Calculated properties

the Cu₂NiGe(202̄1) surface [P3̄m1] was studied in r2SCAN, where its work function equals 4.78 eV. NaCl-type YH was studied in r2SCAN, where its energy of formation equals -0.37 eV/atom. The (001) surface of ThCr2Si2-type SrCo2Si2 [I4/mmm] (no spin) was studied in PBEsol, where its work function equals 1.70 eV. Within derived from HSE06, and from the study of doping limits (r2SCAN+rVV10, against HSE06's band edges), NaLi3TiTeSe3 [Pnma] is found to have a span between the two doping limits of 0.87 eV. YSeF [Cmcm] was studied in HSE06, where its net moment equals 0.00 μB/atom. Within r2SCAN+rVV10, Cu₂SiTe₃ [Cc] is found to have a volume of 25.6 Å³/atom. Within HSE06, Na4ZnWN4 [I222] is found to have a computed band gap of 2.76 eV. RaBaCuScO₃Te [P4mm] was studied in HSE06, where its computed band gap equals 2.09 eV. Within r2SCAN, a neutral O-site vacancy in MgAl₂O₄ spinel is found to have a change of the net moment by a vacancy of 0.00 μB. Within r2SCAN, Na₁₂BiNb₃O₁₆ [R3m] is found to have a shear modulus of 49 GPa and a Young's modulus of 120 GPa. Within r2SCAN, the TbPtGe(101) surface [Pnma] (remark: on (101), nearest to Pt and Tb) is found to have an energy of CH4's fragments side by side in r2SCAN of 0.08 eV. Within the study of a defect (r2SCAN, against HSE06's band edges), a Ne interstitial in GaAlO₃ [R3̄] is found to have a defect's formation energy in mid-gap, under the growth that favours it of 4.33 eV and an interstitial's formation energy in mid-gap, from its element of 4.33 eV.